Simulation summary

DFT-PBE gives tetragonal Mn<sub>5</sub>Fe<sub>3</sub>As<sub>4</sub> (space group P-42m) a largest local moment of 3.17 μ_B, a magnetisation μ<sub>0M</sub> of 0.00 T, a magnitude of the spin polarization at the Fermi level of 0.0 % and an energy gain of the FM state over the most stable alternative spin configuration of -71 meV per magnetic atom.
DFT-r2SCAN predicts that monoclinic CuFe<sub>3</sub>S<sub>5</sub> (space group P2<sub>1</sub>) has a cell volume per atom of 20.0 Å³/atom.
DFT-r2SCAN predicts that tetragonal YCu<sub>2</sub>BS<sub>4</sub> (space group I-42m) has a cell volume per atom of 16.4 Å³/atom.
DFT-r2SCAN predicts that InSn4 (space group P6/mmm) has a net spin moment of 0.00 Bohr magnetons per atom.
r2SCAN+U predicts that CaNiO3 (space group C2/m) has a ρ<sub>calc</sub> of 4.44 g/cm³.
HSE06 with spin-orbit coupling gives trigonal Cs<sub>2</sub>Au<sub>2</sub>Sb (space group P-3m1) a ΔE<sub>g</sub> (smallest vertical gap minus band gap, HSE06 with SOC) of 0.23 eV and a HSE06 band gap reduction due to spin-orbit coupling of 0.19 eV.
DFT-r2SCAN predicts that Na2CrOsO6 (space group R-3) has a ρ<sub>calc</sub> of 6.03 g/cm³, an energy relative to competing phases of 55 meV/atom, a cohesive energy per atom of 4.80 eV/atom and an electronic density of states at the Fermi level N(E<sub>F</sub>) of 0.25 per eV per atom.
r2SCAN+U+rVV10 gives α-molybdenum(IV) chloride (space group C2/m) a ρ<sub>calc</sub> of 3.20 g/cm³ and an energy relative to competing phases of 36 meV/atom. In the lab, MoCl4 (α, P-31c) shows a density of 3.192 g/cm³.
DFT-r2SCAN predicts that hexagonal Zr<sub>5</sub>FeSn<sub>3</sub> (space group P6<sub>3</sub>/mcm) has a theoretical energy gap of 0.00 eV.
DFT-HSE06 predicts that tetragonal thorium nitride chloride (ThNCl) (space group P4/nmm) has a formation energy per atom of -2.28 eV/atom.
DFT-r2SCAN gives CeSi3 (space group Pm-3m) a formation energy per atom of -0.25 eV/atom.
r2SCAN+rVV10 gives orthorhombic Na<sub>2</sub>MnTe<sub>2</sub> (space group Ibam) a shear modulus of elasticity of 10 GPa.
r2SCAN+rVV10 predicts that monoclinic K<sub>2</sub>Ti<sub>5</sub>O<sub>8</sub>N<sub>2</sub> (space group Cm) has a cell volume per atom of 12.1 Å³/atom.
DFT-r2SCAN gives tetragonal Lu<sub>2</sub>CI (space group I4<sub>1</sub>/amd) a net spin moment of 0.00 Bohr magnetons per atom.
PBE0 predicts that trigonal NaLuCdF<sub>6</sub> (space group P3) has a theoretical minimum vertical gap between the valence and conduction bands of 8.14 eV and a ρ<sub>calc</sub> of 6.57 g/cm³.
r2SCAN+rVV10 gives alpha-plumbous oxide a vacuum level offset ΔE<sub>vac</sub> between the two sides of an isolated layer of 0.00 eV.
r2SCANh predicts that MgCdO2 (space group R-3m) has a theoretical minimum vertical gap between the valence and conduction bands of 3.37 eV, a ρ<sub>calc</sub> of 6.32 g/cm³ and an energy relative to competing phases of 61 meV/atom.
DFT-r2SCAN predicts that half-Heusler CePdBi has a cell volume per atom of 26.9 Å³/atom.
r2SCAN+rVV10 predicts that tetragonal TlTe<sub>3</sub> (space group P4/mbm) has a formation energy per atom of -0.08 eV/atom.
r2SCAN+D3 gives monoclinic CaF<sub>2</sub>·5H<sub>2</sub>O (space group C2) a formation energy per atom of -1.57 eV/atom.
DFT-HSE06 gives RbBeF3 (space group Pnma) a theoretical energy gap of 9.25 eV.
DFT-PBE predicts that rhombohedral NaMnCrCl<sub>6</sub> (space group R3) has a net spin moment of 0.22 Bohr magnetons per atom.
DFT-PBE gives cubic NiBe<sub>2</sub>B (space group Fm-3m) a ρ<sub>calc</sub> of 4.68 g/cm³, an energy relative to competing phases of 314 meV/atom, a cohesive energy per atom of 4.57 eV/atom and an electronic density of states at the Fermi level N(E<sub>F</sub>) of 0.25 per eV per atom.
r2SCAN+U gives orthorhombic Li<sub>2</sub>MnO<sub>3</sub> (space group Fddd) a net spin moment of 0.50 Bohr magnetons per atom.